Relaxed structures from a DFT study of interstitial Li at the C core of the Frank partial of vacancy type in SiC (P63mc)

They can include metastable forms and reference structures, such as a clean host or a free molecule. Learned potentials proposed many of the starting structures, and made any amorphous part.

The defect in the dipole's cell (C360LiSi360, net moment 1 μB), relaxed in r2SCAN:
721
Lattice="15.9459 -19.0004 0.0069 16.0182 19.0004 0.1043 0 0 12.3107" pbc="T T T"
Si 19.478 -8.423 0.045
C 14.216 -6.5 0.032
Si 15.997 -5.933 0.046
C 10.753 -3.743 0.029
Si 12.584 -3.361 0.05
Si 3.459 0.327 0.016
Si 5.341 3.034 0.049
C 5.345 4.951 0.034
Si 7.105 5.768 0.048
C 7.123 7.668 0.047
C 19.492 -6.538 0.056
Si 21.246 -5.859 0.062
C 16.054 -4.064 0.064
C 21.265 -3.995 0.076
Si 17.814 -3.437 0.077
C 17.895 -1.565 0.103
C 12.741 -1.534 0.079
Si 11.037 -0.908 0.083
Si 16.157 -0.94 0.09
Si 21.368 -0.912 0.124
C 11.038 0.888 0.087
C 16.134 0.926 0.107
Si 9.218 0.973 0.145
Si 14.398 1.541 0.083
C 8.958 2.835 0.068
C 14.289 3.401 0.079
C 19.486 3.421 0.119
Si 10.721 3.728 0.069
Si 21.242 3.988 0.126
Si 16.028 4.053 0.094
C 10.678 5.59 0.065
C 21.269 5.848 0.099
C 16.006 5.927 0.088
Si 12.452 6.366 0.074
Si 17.767 6.572 0.095
C 12.467 8.246 0.07
C 17.769 8.465 0.088
Si 10.66 8.678 0.06
Si 15.993 9.078 0.079
Si 19.539 1.551 0.174
C 21.274 0.916 0.269
C 25.257 0.461 1.348
Si 6.115 0.507 1.422
C 16.752 -16.74 1.53
C 13.224 -14.04 1.524
Si 15.02 -13.484 1.542
C 9.728 -11.109 1.529
Si 13.284 -10.829 1.546
C 7.951 -8.398 1.525
Si 11.524 -8.164 1.543
C 6.188 -5.661 1.52
Si 8 -5.213 1.51
C 8.036 -3.314 1.485
C 2.647 -2.88 1.505
Si 4.489 -2.263 1.527
Si 24.235 -1.104 1.531
Si 0.742 0.334 1.511
Si 27.178 0.528 1.497
Si 2.624 2.91 1.548
C 18.596 -14.169 1.561
Si 20.374 -13.454 1.58
C 15.04 -11.568 1.556
C 20.389 -11.544 1.582
Si 18.598 -10.972 1.574
C 18.601 -9.079 1.581
C 13.275 -8.94 1.555
C 23.929 -8.741 1.593
Si 16.834 -8.45 1.573
Si 22.124 -8.295 1.592
C 16.858 -6.565 1.584
C 22.127 -6.429 1.599
C 11.543 -6.287 1.551
Si 18.622 -5.932 1.596
Si 13.359 -5.847 1.57
Si 23.875 -5.708 1.593
C 18.663 -4.061 1.613
C 13.43 -4 1.588
C 23.853 -3.888 1.589
Si 15.209 -3.426 1.603
Si 20.41 -3.401 1.62
Si 9.853 -3.033 1.564
Si 25.505 -2.977 1.589
C 29.112 -2.936 1.582
C 15.316 -1.562 1.624
C 10.036 -1.199 1.627
Si 13.594 -0.93 1.614
Si 18.747 -0.937 1.649
C 4.375 -0.308 1.56
C 30.864 -0.304 1.588
C 13.596 0.915 1.617
Si 11.861 1.494 1.608
C 6.265 2.462 1.6
C 27.355 2.517 1.582
Si 29.174 3.026 1.607
Si 8.013 3.333 1.6
C 11.676 3.31 1.604
C 16.89 3.436 1.638
Si 23.869 3.796 1.575
Si 13.408 3.983 1.617
C 8.015 5.234 1.591
C 23.927 5.64 1.594
C 13.368 5.834 1.615
C 18.636 5.931 1.637
Si 25.747 5.996 1.614
Si 9.77 6.097 1.601
Si 15.123 6.534 1.624
Si 20.411 6.508 1.636
C 9.796 7.98 1.598
Si 7.982 8.383 1.589
C 15.124 8.421 1.618
C 20.416 8.391 1.629
Si 23.992 8.715 1.624
Si 13.33 8.938 1.609
Si 18.658 9.084 1.626
C 13.324 10.838 1.6
C 18.651 10.986 1.62
Si 11.516 11.296 1.593
Si 22.215 11.424 1.626
Si 16.868 11.639 1.611
C 11.503 13.211 1.587
C 16.857 13.563 1.603
Si 13.224 14.086 1.588
Si 18.66 14.192 1.613
Si 14.971 16.755 1.59
C 20.505 -1.542 1.655
C 8.832 -0.085 1.716
C 18.698 0.927 1.699
Si 16.961 1.559 1.657
C 22.084 3.358 1.67
Si 18.636 4.055 1.653
Si 22.164 1.514 1.85
C 7.441 -0.512 2.274
Si 24.473 1.272 2.832
C 14.022 -16.691 3.042
Si 15.848 -16.088 3.067
C 15.899 -14.163 3.082
Si 17.694 -13.534 3.1
Si 12.374 -13.302 3.064
C 17.712 -11.619 3.11
C 12.381 -11.391 3.081
Si 15.938 -10.963 3.099
Si 21.258 -10.858 3.126
Si 10.635 -10.579 3.07
C 15.942 -9.072 3.107
C 21.257 -8.977 3.129
C 10.607 -8.691 3.077
Si 14.187 -8.373 3.097
Si 19.477 -8.421 3.124
Si 24.804 -8.038 3.133
Si 8.855 -7.855 3.063
C 14.216 -6.499 3.107
C 19.491 -6.537 3.134
C 24.808 -6.168 3.132
C 8.851 -5.955 3.061
Si 15.997 -5.932 3.123
Si 21.246 -5.859 3.14
Si 10.683 -5.589 3.086
Si 26.529 -5.27 3.132
Si 5.354 -4.901 3.058
C 16.055 -4.063 3.141
C 10.746 -3.731 3.102
Si 12.582 -3.355 3.125
Si 23.001 -3.314 3.126
C 26.498 -3.341 3.127
C 5.387 -2.937 3.063
Si 7.225 -2.342 3.065
Si 28.159 -2.336 3.114
C 12.76 -1.531 3.15
C 23.164 -1.418 3.1
Si 11.064 -0.887 3.143
C 1.663 -0.306 3.052
C 28.047 -0.273 3.063
Si 3.484 0.342 3.081
Si 29.936 0.355 3.116
Si 9.344 1.064 3.144
C 3.539 2.283 3.088
C 8.98 2.88 3.133
Si 5.333 3.032 3.116
C 24.688 3.089 3.095
Si 26.534 3.32 3.127
Si 10.735 3.744 3.145
C 5.339 4.96 3.115
C 10.685 5.6 3.142
Si 7.099 5.773 3.127
Si 23.068 6.324 3.143
C 7.122 7.673 3.127
C 12.468 8.249 3.147
Si 10.661 8.68 3.138
C 10.667 10.561 3.132
C 15.981 10.984 3.149
Si 14.181 11.551 3.139
C 14.156 13.493 3.13
Si 15.94 14.192 3.138
C 15.908 16.121 3.133
Si 17.735 16.765 3.15
C 21.265 -3.995 3.154
Si 17.814 -3.437 3.154
C 17.896 -1.565 3.182
Si 16.158 -0.94 3.17
Si 21.367 -0.912 3.202
C 11.133 0.911 3.152
C 16.134 0.926 3.192
Si 14.397 1.541 3.17
C 14.289 3.402 3.161
C 19.486 3.42 3.197
Si 21.242 3.988 3.204
Si 16.028 4.053 3.174
C 26.594 5.24 3.151
C 21.27 5.848 3.176
C 16.006 5.927 3.166
Si 12.455 6.37 3.151
Si 17.767 6.572 3.172
C 23.073 8.195 3.156
C 17.769 8.466 3.164
Si 21.323 8.959 3.164
Si 15.993 9.08 3.157
C 21.314 10.852 3.162
Si 19.555 11.604 3.158
C 19.558 13.533 3.154
C 21.274 0.916 3.347
Si 19.538 1.551 3.253
C 7.439 -0.511 3.985
C 25.257 0.461 4.427
C 16.751 -16.74 4.609
C 18.595 -14.17 4.642
C 13.224 -14.04 4.602
Si 15.02 -13.484 4.621
C 15.04 -11.568 4.634
C 9.728 -11.111 4.605
Si 13.285 -10.829 4.623
C 13.276 -8.941 4.631
C 7.95 -8.406 4.594
Si 11.526 -8.166 4.617
C 11.547 -6.29 4.621
Si 13.361 -5.848 4.644
C 6.191 -5.666 4.598
Si 8.005 -5.224 4.61
C 8.043 -3.32 4.633
Si 9.86 -3.039 4.64
C 2.647 -2.88 4.591
Si 4.493 -2.26 4.598
Si 24.235 -1.104 4.609
C 4.385 -0.301 4.605
C 8.826 -0.098 4.559
Si 0.739 0.333 4.582
Si 27.177 0.528 4.576
C 6.264 2.455 4.636
Si 2.624 2.909 4.622
Si 20.374 -13.457 4.659
C 20.39 -11.545 4.665
Si 18.598 -10.973 4.654
C 18.601 -9.08 4.659
C 23.929 -8.741 4.672
Si 16.834 -8.451 4.651
Si 22.124 -8.295 4.671
C 16.858 -6.565 4.662
C 22.127 -6.429 4.678
Si 18.621 -5.932 4.674
Si 23.875 -5.708 4.671
C 18.663 -4.061 4.691
C 13.432 -4.001 4.662
C 23.853 -3.888 4.667
Si 15.21 -3.426 4.68
Si 20.41 -3.401 4.699
Si 25.505 -2.977 4.667
C 29.111 -2.936 4.659
C 15.314 -1.562 4.706
C 20.504 -1.542 4.734
C 10.039 -1.206 4.656
Si 13.592 -0.93 4.694
Si 18.747 -0.937 4.729
C 30.862 -0.305 4.664
C 13.59 0.914 4.716
Si 11.852 1.491 4.704
Si 16.961 1.559 4.739
C 27.355 2.517 4.66
Si 29.173 3.026 4.685
Si 8.011 3.329 4.663
C 11.674 3.308 4.69
C 16.89 3.436 4.717
C 22.084 3.358 4.748
Si 23.869 3.796 4.652
Si 13.406 3.982 4.699
Si 18.636 4.055 4.731
C 8.015 5.232 4.667
C 23.926 5.64 4.67
C 13.367 5.834 4.693
C 18.636 5.931 4.714
Si 25.747 5.995 4.69
Si 9.769 6.096 4.678
Si 15.122 6.533 4.702
Si 20.411 6.507 4.712
C 9.796 7.979 4.676
Si 7.982 8.383 4.668
C 15.124 8.42 4.695
C 20.416 8.389 4.702
Si 23.992 8.711 4.695
Si 13.33 8.937 4.687
Si 18.658 9.083 4.7
C 13.324 10.838 4.678
C 18.651 10.984 4.694
Si 11.516 11.296 4.671
Si 22.215 11.419 4.701
Si 16.868 11.639 4.687
C 11.503 13.211 4.664
C 16.856 13.563 4.68
Si 13.224 14.086 4.665
Si 18.659 14.192 4.69
Si 14.969 16.755 4.666
Si 6.128 0.497 4.827
C 18.698 0.927 4.779
Si 22.164 1.514 4.928
Si 24.473 1.272 5.91
C 14.024 -16.691 6.121
Si 15.851 -16.09 6.146
Si 12.374 -13.304 6.142
Si 10.639 -10.588 6.147
Si 8.865 -7.895 6.132
C 8.872 -6.02 6.126
Si 5.341 -4.945 6.136
C 1.652 -0.314 6.125
C 28.049 -0.274 6.142
Si 3.456 0.325 6.137
C 15.9 -14.165 6.161
Si 17.695 -13.537 6.18
C 17.713 -11.621 6.189
C 12.384 -11.395 6.159
Si 15.939 -10.965 6.178
Si 21.26 -10.863 6.207
C 15.943 -9.073 6.185
C 21.258 -8.981 6.208
C 10.615 -8.706 6.152
Si 14.187 -8.375 6.174
Si 19.478 -8.423 6.202
Si 24.804 -8.039 6.211
C 14.216 -6.5 6.184
C 19.492 -6.538 6.212
C 24.808 -6.168 6.21
Si 15.998 -5.933 6.201
Si 21.246 -5.859 6.218
Si 10.691 -5.613 6.158
Si 26.529 -5.27 6.21
C 16.055 -4.064 6.218
C 21.265 -3.995 6.232
C 10.76 -3.753 6.173
Si 12.588 -3.364 6.2
Si 17.814 -3.437 6.232
Si 23.001 -3.314 6.204
C 26.499 -3.341 6.205
C 5.388 -2.978 6.152
Si 28.16 -2.336 6.192
C 12.737 -1.536 6.222
C 23.164 -1.418 6.178
Si 11.03 -0.912 6.207
Si 16.156 -0.94 6.25
Si 29.941 0.355 6.196
Si 9.187 0.947 6.152
C 11.019 0.883 6.219
C 3.544 2.272 6.164
C 8.955 2.826 6.197
Si 5.342 3.024 6.179
C 24.688 3.089 6.173
Si 26.534 3.319 6.205
C 14.288 3.401 6.242
Si 10.715 3.724 6.219
C 5.346 4.945 6.196
C 26.594 5.239 6.228
C 10.676 5.588 6.218
Si 7.105 5.765 6.205
C 16.006 5.927 6.244
Si 23.069 6.321 6.219
Si 12.45 6.365 6.228
Si 17.767 6.571 6.249
C 7.123 7.667 6.207
C 12.467 8.245 6.225
C 23.074 8.191 6.232
C 17.769 8.464 6.24
Si 10.66 8.678 6.216
Si 21.322 8.951 6.238
Si 15.993 9.078 6.234
C 10.667 10.56 6.21
C 21.31 10.839 6.235
C 15.98 10.982 6.225
Si 14.18 11.55 6.216
Si 19.549 11.592 6.234
C 14.154 13.492 6.207
C 19.548 13.517 6.232
Si 15.936 14.189 6.215
C 15.902 16.118 6.21
Si 17.723 16.757 6.224
Si 7.265 -2.599 6.28
C 17.894 -1.565 6.262
Si 21.368 -0.912 6.281
C 16.132 0.926 6.275
Si 14.396 1.54 6.254
Si 19.539 1.551 6.332
C 19.486 3.421 6.275
Si 21.242 3.988 6.281
Si 16.027 4.053 6.253
C 21.269 5.847 6.253
C 21.274 0.916 6.425
Si 6.112 0.404 7.205
C 25.257 0.461 7.504
C 7.451 -0.942 7.558
C 16.759 -16.743 7.688
C 18.599 -14.178 7.721
C 13.224 -14.042 7.68
Si 15.02 -13.485 7.698
Si 20.383 -13.476 7.743
C 15.04 -11.57 7.712
C 20.393 -11.558 7.745
C 9.73 -11.115 7.683
Si 18.601 -10.978 7.732
Si 13.286 -10.832 7.701
C 18.603 -9.084 7.737
C 13.278 -8.944 7.709
C 23.93 -8.744 7.75
Si 16.835 -8.453 7.729
C 7.952 -8.419 7.674
Si 22.125 -8.296 7.748
Si 11.528 -8.175 7.695
C 16.858 -6.566 7.74
C 11.551 -6.299 7.701
Si 13.364 -5.852 7.722
C 6.183 -5.71 7.674
Si 23.875 -5.708 7.749
Si 8.025 -5.374 7.674
C 13.434 -4.004 7.74
C 23.853 -3.889 7.745
C 8.092 -3.55 7.676
Si 9.883 -3.109 7.717
Si 25.506 -2.977 7.745
C 2.63 -2.895 7.662
C 29.112 -2.936 7.738
Si 4.459 -2.298 7.669
Si 24.235 -1.104 7.687
C 4.402 -0.339 7.663
C 30.872 -0.305 7.746
C 8.802 -0.242 7.704
Si 0.756 0.331 7.668
Si 27.178 0.528 7.653
C 6.295 2.357 7.71
C 27.354 2.517 7.738
Si 2.634 2.901 7.703
Si 8.017 3.295 7.731
Si 23.869 3.796 7.73
C 8.018 5.209 7.742
C 23.926 5.639 7.748
Si 7.982 8.378 7.746
Si 11.516 11.295 7.749
C 11.503 13.211 7.742
Si 13.224 14.085 7.743
Si 14.97 16.755 7.746
C 22.128 -6.43 7.755
Si 18.622 -5.933 7.752
C 18.663 -4.062 7.769
Si 15.21 -3.427 7.758
Si 20.41 -3.402 7.776
C 15.303 -1.561 7.781
C 20.504 -1.542 7.812
C 10.034 -1.263 7.752
Si 13.576 -0.935 7.768
Si 18.746 -0.937 7.806
C 13.554 0.911 7.781
Si 11.803 1.476 7.761
Si 16.961 1.559 7.817
Si 29.174 3.025 7.763
C 11.659 3.296 7.763
C 16.891 3.436 7.795
C 22.084 3.358 7.825
Si 13.397 3.975 7.774
Si 18.636 4.055 7.809
C 13.362 5.829 7.77
C 18.635 5.93 7.792
Si 25.747 5.992 7.769
Si 9.768 6.089 7.754
Si 15.119 6.53 7.779
Si 20.411 6.506 7.79
C 9.796 7.974 7.754
C 15.123 8.418 7.773
C 20.417 8.387 7.78
Si 23.992 8.701 7.775
Si 13.329 8.936 7.764
Si 18.657 9.077 7.778
C 13.324 10.836 7.756
C 18.648 10.977 7.772
Si 22.204 11.389 7.779
Si 16.865 11.634 7.765
C 16.85 13.557 7.757
Si 18.65 14.177 7.766
C 18.698 0.927 7.858
Si 22.165 1.514 8.005
Si 24.473 1.272 8.987
Si 7.245 -2.7 9.099
C 14.024 -16.691 9.198
Si 15.852 -16.09 9.222
C 15.9 -14.166 9.237
Si 12.374 -13.305 9.22
C 12.385 -11.397 9.237
Si 10.64 -10.593 9.226
C 10.619 -8.712 9.233
Si 8.868 -7.913 9.221
C 8.88 -6.046 9.219
Si 10.696 -5.628 9.243
Si 5.329 -4.973 9.21
C 5.365 -3.012 9.202
C 1.701 -0.313 9.207
C 28.05 -0.273 9.219
Si 3.544 0.329 9.23
C 3.562 2.259 9.243
Si 17.695 -13.539 9.255
C 17.712 -11.623 9.265
Si 15.939 -10.966 9.255
Si 21.263 -10.866 9.281
C 15.943 -9.074 9.263
C 21.26 -8.983 9.284
Si 14.188 -8.376 9.253
Si 19.479 -8.424 9.279
Si 24.805 -8.039 9.288
C 14.216 -6.501 9.264
C 19.492 -6.54 9.289
C 24.808 -6.169 9.287
Si 15.998 -5.933 9.279
Si 21.246 -5.86 9.295
Si 26.529 -5.27 9.287
C 16.054 -4.064 9.296
C 21.265 -3.996 9.309
C 10.767 -3.768 9.258
Si 12.593 -3.371 9.28
Si 17.813 -3.437 9.31
Si 23.001 -3.314 9.281
C 26.499 -3.341 9.283
Si 28.16 -2.336 9.27
C 17.89 -1.565 9.337
C 12.736 -1.542 9.307
C 23.165 -1.419 9.255
Si 11.029 -0.93 9.298
Si 16.15 -0.94 9.325
Li 7.162 -0.233 9.345
Si 29.941 0.355 9.272
C 11.024 0.867 9.306
C 16.121 0.926 9.345
Si 9.224 0.977 9.298
Si 14.38 1.538 9.323
C 8.956 2.833 9.288
Si 5.369 2.94 9.264
C 24.688 3.089 9.251
Si 26.534 3.319 9.283
C 14.283 3.399 9.315
Si 10.719 3.73 9.298
Si 16.024 4.051 9.329
C 5.362 4.899 9.269
C 26.594 5.238 9.307
C 10.676 5.589 9.297
Si 7.107 5.748 9.281
C 21.269 5.847 9.332
C 16.004 5.925 9.321
Si 23.069 6.32 9.299
Si 12.451 6.365 9.306
Si 17.766 6.57 9.328
C 7.124 7.657 9.282
C 12.467 8.245 9.303
C 23.074 8.19 9.314
C 17.769 8.463 9.319
Si 10.66 8.676 9.293
Si 21.321 8.946 9.321
Si 15.992 9.076 9.312
C 10.668 10.559 9.287
C 21.307 10.832 9.32
C 15.98 10.981 9.304
Si 14.18 11.55 9.295
Si 19.544 11.583 9.313
C 14.155 13.492 9.285
C 19.538 13.504 9.308
Si 15.937 14.189 9.294
C 15.906 16.12 9.289
Si 17.731 16.758 9.304
Si 21.368 -0.912 9.358
Si 19.541 1.551 9.408
C 19.487 3.421 9.352
Si 21.242 3.988 9.359
C 21.276 0.916 9.503
C 25.257 0.461 10.582
Si 8.015 -5.315 10.734
C 8.068 -3.45 10.683
C 2.643 -2.889 10.738
Si 0.757 0.332 10.735
Si 27.178 0.528 10.731
C 16.76 -16.743 10.761
C 18.6 -14.178 10.793
C 13.224 -14.041 10.758
Si 15.02 -13.485 10.775
Si 20.383 -13.475 10.803
C 15.04 -11.569 10.79
C 20.393 -11.558 10.812
C 9.729 -11.114 10.763
Si 18.601 -10.978 10.806
Si 13.285 -10.831 10.779
C 18.603 -9.083 10.814
C 13.278 -8.943 10.788
C 23.93 -8.744 10.825
Si 16.835 -8.453 10.806
C 7.95 -8.417 10.76
Si 22.125 -8.296 10.824
Si 11.528 -8.173 10.778
C 16.858 -6.566 10.817
C 22.128 -6.43 10.832
C 11.55 -6.297 10.787
Si 13.363 -5.851 10.804
Si 18.622 -5.933 10.829
C 6.185 -5.694 10.75
Si 23.875 -5.708 10.826
C 18.663 -4.061 10.845
C 13.433 -4.003 10.823
C 23.853 -3.888 10.822
Si 15.209 -3.427 10.837
Si 9.878 -3.09 10.79
Si 25.506 -2.977 10.823
C 29.112 -2.936 10.815
Si 4.482 -2.292 10.754
Si 24.235 -1.104 10.764
C 4.424 -0.329 10.801
C 30.873 -0.304 10.817
C 6.296 2.376 10.835
C 27.355 2.517 10.815
Si 2.635 2.901 10.776
Si 29.174 3.025 10.84
Si 8.021 3.303 10.836
C 11.661 3.297 10.838
Si 23.869 3.796 10.809
C 8.019 5.213 10.826
C 23.926 5.64 10.828
C 13.362 5.829 10.848
Si 25.747 5.993 10.848
Si 9.769 6.09 10.834
C 9.796 7.975 10.832
Si 7.982 8.379 10.821
Si 13.33 8.936 10.842
C 13.324 10.837 10.834
Si 11.516 11.295 10.826
Si 16.866 11.635 10.844
C 11.503 13.211 10.82
C 16.853 13.56 10.836
Si 13.224 14.086 10.821
Si 18.654 14.182 10.845
Si 14.971 16.755 10.822
Si 20.41 -3.402 10.853
C 15.304 -1.561 10.859
C 20.504 -1.542 10.888
C 10.04 -1.249 10.851
Si 13.578 -0.934 10.85
Si 18.746 -0.937 10.882
C 8.815 -0.226 10.901
C 13.558 0.911 10.858
C 18.698 0.927 10.931
Si 11.809 1.478 10.852
Si 16.961 1.559 10.888
C 16.891 3.436 10.87
C 22.084 3.358 10.904
Si 13.399 3.976 10.851
Si 18.636 4.055 10.885
C 18.635 5.93 10.87
Si 15.12 6.531 10.857
Si 20.411 6.506 10.869
C 15.123 8.418 10.851
C 20.417 8.387 10.863
Si 23.991 8.703 10.858
Si 18.657 9.078 10.859
C 18.648 10.978 10.854
Si 22.208 11.398 10.859
Si 22.165 1.514 11.083
C 7.474 -0.803 11.226
Si 6.085 0.47 11.369
Si 7.26 -2.561 12.144
Si 24.473 1.272 12.065
C 14.024 -16.691 12.274
Si 15.852 -16.089 12.298
C 15.9 -14.165 12.314
Si 17.696 -13.537 12.33
Si 12.374 -13.303 12.297
C 17.713 -11.621 12.341
C 12.382 -11.393 12.315
Si 15.939 -10.964 12.332
Si 10.637 -10.584 12.304
C 15.943 -9.072 12.341
C 10.611 -8.699 12.312
Si 14.187 -8.374 12.331
Si 8.859 -7.876 12.299
C 8.86 -5.988 12.296
Si 10.687 -5.603 12.323
Si 5.343 -4.935 12.289
C 5.391 -2.968 12.279
Si 28.16 -2.336 12.347
C 23.164 -1.418 12.332
C 1.656 -0.313 12.286
C 28.05 -0.273 12.295
Si 29.942 0.356 12.348
C 3.546 2.274 12.323
C 24.688 3.089 12.329
Si 21.259 -10.863 12.355
C 21.258 -8.98 12.36
Si 24.804 -8.038 12.366
C 24.808 -6.168 12.364
Si 26.529 -5.27 12.365
Si 23.001 -3.314 12.359
C 26.499 -3.341 12.361
Si 26.534 3.319 12.36
C 26.594 5.239 12.385
Si 23.068 6.322 12.379
C 23.073 8.193 12.395
Si 21.322 8.954 12.401
C 10.667 10.56 12.365
C 21.311 10.845 12.401
C 15.98 10.983 12.383
Si 14.181 11.551 12.372
Si 19.551 11.595 12.392
C 14.155 13.492 12.363
C 19.55 13.521 12.386
Si 15.938 14.19 12.372
C 15.906 16.119 12.366
Si 17.73 16.758 12.382
